{"compound": "TlCuSe", "space_group": "P4/nmm", "method": "vdW-DF3-opt2", "formation enthalpy [eV/atom]": -0.2, "measured": "formation enthalpy -80.5 kJ/mol (298 K, EMF)"}